First-principles data

* PtPdGe (space group #6): MACE-MPA-0 (machine-learned potential) Voigt–Reuss–Hill shear modulus 38.51 GPa, Young's modulus (Voigt–Reuss–Hill average) 107.6 GPa, VRH Poisson's ratio 0.397